Y2AgHgGa4Al2 (C222) was studied in r²SCAN, where its ρ equals 7.019 g/cm^3, its mean NN distance equals 2.632 angstrom, its a-axis lattice constant equals 5.917 angstrom, its unit-cell edge length b equals 11.06 angstrom, its length of lattice vector c equals 5.920 angstrom and its average distance between Ag and its 8 nearest neighbours equals 2.766 angstrom. Sn2ZrS4Se2 (No. 156) was studied in r2SCAN+D3(BJ), where its ρ equals 4.754 g/cm^3, its mean NN distance equals 2.600 angstrom, its a-axis lattice constant equals 3.710 angstrom, its length of lattice vector c equals 18.02 angstrom and its Sn-site bond length averaged over the 6 nearest neighbours equals 2.608 angstrom. Within r²SCAN, Sr3VPO8 (R3m) is found to have a ρ of 4.492 g/cm^3, a mean NN distance of 1.821 angstrom, an a-axis lattice constant of 5.502 angstrom, a length of lattice vector c of 20.00 angstrom and a P-site bond length averaged over the 4 nearest neighbours of 1.550 angstrom. Zr6AuP2 (P-62m) was studied in r²SCAN, where its ρ equals 7.558 g/cm^3, its mean NN distance equals 2.788 angstrom, its a-axis lattice constant equals 7.409 angstrom, its length of lattice vector c equals 3.727 angstrom and its Au-site bond length averaged over the 6 nearest neighbours equals 2.721 angstrom. Within PBEsol, Ca6Al2N (C2/m) is found to have a ρ of 2.136 g/cm^3, a mean NN distance of 2.588 angstrom, an a-axis lattice constant of 12.06 angstrom, a unit-cell edge length b of 6.983 angstrom, a length of lattice vector c of 6.987 angstrom and a lattice parameter β (conventional cell) of 125.4 deg. ordered Mg0.75Cd0.25O (No. 25) was studied in r²SCAN, where its ρ equals 4.231 g/cm^3, its mean NN distance equals 2.030 angstrom, its a-axis lattice constant equals 3.549 angstrom, its unit-cell edge length b equals 4.379 angstrom, its length of lattice vector c equals 6.296 angstrom and its Cd-site bond length averaged over the 5 nearest neighbours equals 2.195 angstrom. Within r²SCAN, Ti3NbC2N2 (No. 99) is found to have a ρ of 5.907 g/cm^3, a mean NN distance of 2.122 angstrom, an a-axis lattice constant of 3.065 angstrom, a length of lattice vector c of 8.632 angstrom and a Nb-site bond length averaged over the 6 nearest neighbours of 2.184 angstrom. Within r²SCAN, BeHg4Te5 (No. 82) is found to have a ρ of 7.443 g/cm^3, a mean NN distance of 2.650 angstrom, an a-axis lattice constant of 10.06 angstrom, a length of lattice vector c of 6.393 angstrom and an average distance between Hg and its 4 nearest neighbours of 2.843 angstrom.